[r²SCAN+U] Np2O2Br5 in C2/m: plasma frequency = 1.21 eV, Fermi velocity v_F (rms) = 3.00 ×10⁵ m/s, interconnect figure of merit ρλ = 103 ×10⁻¹⁶ Ω m², smallest intraband plasma frequency = 0.36 eV, maximum plasma energy ħω_p = 1.80 eV, ρλ product along the best axis = 49.3 ×10⁻¹⁶ Ω m²